Computed values

SCAN0 run on BaSrLaRuO6 [R3, rhombohedral], uniaxially strained by +1.5% along [11-20] (remark: not the ground state) finished: maximum local spin moment = 2.245 μB
HSE12s run on VInSbF6 [P3] finished: maximum local spin moment = 2.418 μB
SCAN run on stannite-type Cu2MnGeSe4 finished: maximum local spin moment = 4.357 μB
DFT-r2SCAN run on GdCuO2 [P6_3/mmc, hexagonal], at 3 gigapascals finished: maximum local spin moment = 6.909 μB
mBJ run on NaLi2MoF6 [R-3, rhombohedral], uniaxially strained by +3% along [0001] finished: maximum local spin moment = 2.743 μB
DFT-HSE06 run on Ba2CrSbO6 [Fm-3m], +1.5% biaxial strain in the (111) plane, other dimensions held finished: maximum local spin moment = 2.648 μB, strain energy Es = 7.119 meV/atom, average in-plane stress (tensile positive) = 5.650 GPa
DFT-HSE06 run on NaGaVO4 [I-4] finished: maximum local spin moment = 0.799 μB
DFT-PBEsol run on Tl2MnSnSe4 [I-42m] (remark: doubtful: the result may have an error that comes from the set-up or the analysis) finished: maximum local spin moment = 4.192 μB
r²SCAN+rVV10 run on MoN2F4 [P-1, triclinic] finished: maximum local spin moment = 1.198 μB
DFT-PBEsol run on CaMnF6 [R-3], +1.5% biaxial strain in the (0001) plane, other dimensions held finished: maximum local spin moment = 2.477 μB, strain energy Es = 0.305 meV/atom, average in-plane stress (tensile positive) = 0.215 GPa
TM run on NaAlVO4 [I-4, tetragonal] finished: maximum local spin moment = 0.887 μB
DFT-HSE06 run on barium gadolinium tantalate (Ba2GdTaO6) [Fm-3m, cubic], in the Ba2ScTaO6 lattice finished: maximum local spin moment = 6.868 μB
PBEsol+D3 run on CsCuAlF6 [C2, monoclinic], in the CsAgAlF6 lattice finished: maximum local spin moment = 0.709 μB
DFT-HSE06 run on InFeB2O6 [R-3, rhombohedral], uniaxially strained by +2% along [11-20] (remark: not the ground state) finished: maximum local spin moment = 4.244 μB, strain energy Es = 3.303 meV/atom, stress along the uniaxial loading direction (positive for tension) = 5.468 GPa
OFR2 run on antiperovskite Co3MgC finished: maximum local spin moment = 0.427 μB
DFT-r2SCAN run on La2FeAlO6 [I4/m, tetragonal], under biaxial strain of +3% in the (001) plane (remark: not the ground state; doubtful: two programs disagree under PBEsol) finished: maximum local spin moment = 4.011 μB, strain energy Es = 18.91 meV/atom